GaTaAs2Br2 (Pm) by rev-vdW-DF2 (remark: doubtful) -> hole mass (harmonic mean over directions) 0.598 m_e
tetragonal SrMg$_{2}$Pb (#123) by rSCAN -> density of states within about 0.2 eV of the Fermi level 0.491 states/eV per atom, mean Fermi velocity 6.760 10⁵ m/s